{"compound": "GaAl3N3As", "space_group": "P3m1", "system": "on the lattice of GaAl3N3Sb", "method": "rVV10", "mean density of states in a window of roughly ±0.2 eV centred on E_F [states/eV per atom]": 0.174}
{"compound": "VTiCN", "space_group": "No. 160", "method": "r2SCAN+rVV10", "mean density of states in a window of roughly ±0.2 eV centred on E_F [states/eV per atom]": 0.408, "average electron speed at the Fermi level [10⁵ m/s]": 4.385, "free-carrier plasma energy averaged over all directions [eV]": 5.089, "Drude plasma frequency for light polarized in the basal plane [eV]": 5.526, "unscreened plasma frequency along c [eV]": 4.079, "directionally averaged resistivity–mean free path product [10⁻¹⁶ Ω m²]": 9.462}
{"compound": "AuCd", "space_group": "No. 62", "method": "DFT (LDA)", "mean density of states in a window of roughly ±0.2 eV centred on E_F [states/eV per atom]": 0.274}
{"compound": "Y₃IrAg₂", "space_group": "No. 164", "method": "BEEF-vdW", "mean density of states in a window of roughly ±0.2 eV centred on E_F [states/eV per atom]": 0.710}
{"compound": "Ba₂VSbO₆", "space_group": "No. 225", "method": "SCAN", "remark": "doubtful: the run may have ended in a false, metastable or unconverged electronic or spin state", "mean density of states in a window of roughly ±0.2 eV centred on E_F [states/eV per atom]": 0.548}
{"compound": "InGa₂Sn", "space_group": "No. 123", "method": "DFT-PBEsol", "mean density of states in a window of roughly ±0.2 eV centred on E_F [states/eV per atom]": 0.448, "elastic modulus C11 [GPa]": 70.75, "elastic modulus C12 [GPa]": 37.13, "elastic modulus C13 [GPa]": 47.04, "elastic modulus C33 [GPa]": 73.91, "elastic modulus C44 [GPa]": 5.12}
{"compound": "B2 RuAl", "space_group": "Pm-3m", "system": "-4.5% uniaxial strain along [111]", "method": "DFT-HSE06", "mean density of states in a window of roughly ±0.2 eV centred on E_F [states/eV per atom]": 0.617, "average electron speed at the Fermi level [10⁵ m/s]": 6.718, "energy difference ΔE with respect to the unstrained lattice [meV/atom]": 34.53, "uniaxial normal stress (compression negative) [GPa]": -19.28}
{"compound": "Mo₂P₃", "space_group": "No. 187", "method": "mBEEF", "mean density of states in a window of roughly ±0.2 eV centred on E_F [states/eV per atom]": 0.183}
{"compound": "VCu", "space_group": "Cmmm", "system": "on the lattice of VIr", "method": "DFT-HSE06", "mean density of states in a window of roughly ±0.2 eV centred on E_F [states/eV per atom]": 0.700, "average electron speed at the Fermi level [10⁵ m/s]": 2.781}
{"compound": "Rb3AgTe", "space_group": "P63/m", "system": "on the lattice of Cs3AgTe", "method": "revTPSS", "remark": "doubtful", "mean density of states in a window of roughly ±0.2 eV centred on E_F [states/eV per atom]": 0.451}
{"compound": "PdAgCu", "space_group": "P3m1", "method": "DFT-PBEsol", "mean density of states in a window of roughly ±0.2 eV centred on E_F [states/eV per atom]": 0.404, "average electron speed at the Fermi level [10⁵ m/s]": 7.471, "G_H [GPa]": 54.48, "polycrystalline Young's modulus (Hill) [GPa]": 146.8, "elastic modulus C11 [GPa]": 248.8, "elastic modulus C12 [GPa]": 118.8}
{"compound": "Ba2SnNbO6", "space_group": "Fm-3m", "system": "on the lattice of Ba2SnBiO6", "method": "DFT-PBEsol", "mean density of states in a window of roughly ±0.2 eV centred on E_F [states/eV per atom]": 0.186}
{"compound": "Ge3Sn", "space_group": "P3m1", "method": "SCAN", "mean density of states in a window of roughly ±0.2 eV centred on E_F [states/eV per atom]": 0.163}
{"compound": "Sc₂ZnGa", "space_group": "No. 225", "method": "DFT-r2SCAN", "mean density of states in a window of roughly ±0.2 eV centred on E_F [states/eV per atom]": 0.611, "average electron speed at the Fermi level [10⁵ m/s]": 3.501}
{"compound": "Cu₂HgPbS₂Te₂", "space_group": "No. 42", "method": "MS-PBEl", "mean density of states in a window of roughly ±0.2 eV centred on E_F [states/eV per atom]": 0.369}
{"compound": "NiGe", "space_group": "No. 129", "system": "(110) plane strained biaxially by -4.5%", "method": "DFT-HSE06", "mean density of states in a window of roughly ±0.2 eV centred on E_F [states/eV per atom]": 0.237, "average electron speed at the Fermi level [10⁵ m/s]": 7.523, "energy difference ΔE with respect to the unstrained lattice [meV/atom]": 73.00, "mean in-plane stress (negative in compression) [GPa]": -22.72}